Simulation summary

| Crystal | Symmetry | experiment | Theory | Result |
|---|---|---|---|---|
| Ba4GaN | No. 12 | - | r2SCAN+rVV10 | mean Bader charge (Ba) 0.83 e; mean Bader charge (Ga) -1.46 e; mean Bader charge (N) -1.85 e |
| YPt2In3 | No. 191 | - | r²SCAN | formation energy -0.6 eV/atom |
| Te2SO4F6 | P212121 | - | r²SCAN | electrons per atom (filled shells, O 2p) 4.9; band centre from the valence band top (filled shells, O 2p) -2.84 eV; electrons per atom (filled shells, F 2p) 5.6; band centre from the valence band top (filled shells, F 2p) -3.67 eV |
| Rb6Si10O23 | No. 38 | - | r2SCAN+SOC | valence spin splitting 2 meV; conduction spin splitting 0.00 meV |
| Na3Ag3NiF8 | No. 166 | - | r2SCAN+U | electron density of states mass 0.48 m_e; effective density of conduction states at 300 K 8.4e+18 per cm³; distance to the next conduction band of its spin 2.33 eV; distance to the conduction bottom of the other spin 0.02 eV; hole mass 11 m_e; hole density of states mass 9.1 m_e |
| TaPt6Cu | No. 123 | - | r²SCAN | formation energy -0.5 eV/atom |
| Li2B3O4F3 | No. 19 | - | r²SCAN | electron density of states mass 0.73 m_e; effective density of conduction states at 300 K 1.6e+19 per cm³; distance to the next conduction band 0.45 eV; hole mass 29 m_e; hole density of states mass 22 m_e; effective density of valence states at 300 K 2.6e+21 per cm³ |
| SrPtGaAl2 | No. 107 | - | r²SCAN | unscreened plasma energy of free electrons 5.42 eV; lowest plasmon 13.41 eV; plasmonic quality −ε1/ε2 at 633 nm 0.58; sunlight absorbed by an opaque piece 35 %; daylight through a 10 nm film 27 %; width of hyperbolic range 0.00 eV |
| MgTiB4 | No. 191 | - | r²SCAN | unscreened plasma energy of free electrons 4.49 eV; least unscreened plasma energy over polarisations 4.29 eV; lowest plasmon 20.59 eV; sunlight absorbed by an opaque piece 51 %; daylight through a 10 nm film 37 %; width of hyperbolic range 0.00 eV |
| Ba2Zr6BCl17 | No. 87 | - | r2SCAN+rVV10 | energy above hull 0.0 meV/atom; cohesive energy 4.97 eV/atom; density 3.71 g/cm³ |
| ScSn3 | Cmcm | - | r²SCAN | states at the Fermi level per eV per atom of its element (Sc 3d) 0.54; states at the Fermi level per eV per atom of its element (Sn 5s) 0.037; states at the Fermi level per eV per atom of its element (Sn 5p) 0.25 |
| iron(II) pyrophosphate (Fe2P2O7) | No. 2 | - | HSE06 | sizes of the largest moments within atomic spheres (Fe) 3.43 μB |
| Th2Ge | No. 140 | - | r²SCAN | mean Bader basin volume (Th) 29.5 Å³; mean Bader basin volume (Ge) 25.0 Å³ |
| Sr2Zn | C2/m | - | r²SCAN | nearest neighbours (Zn–Zn) 2.71 Å; nearest neighbours (Sr–Zn) 3.31 Å |
| ErMoB4 | No. 55 | - | r²SCAN | electrons per atom (filled shells, Er 5d) 2.0; band centre from the valence band top (filled shells, Er 5d) -3.71 eV; electrons per atom (filled shells, Mo 4d) 5.0; band centre from the valence band top (filled shells, Mo 4d) -3.12 eV; electrons per atom (filled shells, B 2p) 2.5; band centre from the valence band top (filled shells, B 2p) -4.28 eV |
| BaSnS2 | No. 6 | BaSnS2 (monoclinic, P21/c): band gap = 2.4 eV | HSE06 | theoretical band gap 1.3 eV |
| BiScNbO6 | P42nm | - | r²SCAN | permittivity at 633 nm (ε1) 6.7; permittivity at 633 nm (ε2) 3.1 |
| Nb7Te12 | C2/m | - | r2SCAN+rVV10 | volume 26 Å³/atom |
| LaAgAs | No. 194 | - | r²SCAN | bulk modulus 80 GPa |
| CaCo2(P2O7)2 | No. 1 | - | r2SCAN+U | energy above hull 49 meV/atom; density 3.38 g/cm³ |
| K2Hg(SeO3)2 | No. 166 | - | r2SCAN+SOC | valence spin splitting 0.00 meV; valence spin splitting coefficient α 0.00 eV Å; conduction spin splitting 0.00 meV; conduction spin splitting coefficient α 0.00 eV Å |
| Sc2CoGe2 | No. 12 | - | r²SCAN | states at the Fermi level per eV per atom of its element (Sc 3d) 0.83; states at the Fermi level per eV per atom of its element (Co 3d) 0.65; states at the Fermi level per eV per atom of its element (Ge 4s) 0.013; states at the Fermi level per eV per atom of its element (Ge 4p) 0.16 |
| MnSbSe3 | No. 62 | - | r2SCAN+rVV10 | quadrupole coupling size (Sb) 194 MHz; highest NQR line (Sb) 57.8 MHz |
| Na3Mn3USe8 | R-3m | - | r²SCAN | states at Fermi level with spin-orbit coupling 0.37 per eV per atom |
| La6MgAg5 | Immm | - | r²SCAN | resistivity times mean free path along worst axis 20.5 ×10⁻¹⁶ Ω m² |
| Cu5AgAl2 | Pbam | - | r²SCAN | formation energy -0.1 eV/atom |
| PuCl4 | P2/c | - | r2SCAN+rVV10 | volume 30 Å³/atom |
| Ti3Ta3Pt2 | No. 25 | - | r²SCAN | log moment slope with log volume 6.56; hydrostatic bulk modulus 206 GPa |
| Y7CoS5 | No. 63 | - | HSE06 | theoretical band gap 0.0 eV |
| ScMnCoB2 | No. 119 | - | r²SCAN | unscreened plasma energy of free electrons 3.35 eV; least unscreened plasma energy over polarisations 2.44 eV; lowest plasmon 19.44 eV; sunlight absorbed by an opaque piece 43 %; daylight through a 10 nm film 20 %; width of hyperbolic range 0.00 eV |
| BaTeSe3 | No. 14 | - | r2SCAN+rVV10 | nearest neighbours (Se–Se) 2.40 Å; nearest neighbours (Te–Se) 2.58 Å; nearest neighbours (Ba–Se) 3.29 Å |
| Pd3Sn2Sb | Cmcm | - | r²SCAN | unscreened plasma energy of free electrons 5.56 eV; least unscreened plasma energy over polarisations 5.48 eV; lowest plasmon 14.53 eV; plasmonic quality −ε1/ε2 at 633 nm 0.76; sunlight absorbed by an opaque piece 30 %; daylight through a 10 nm film 30 % |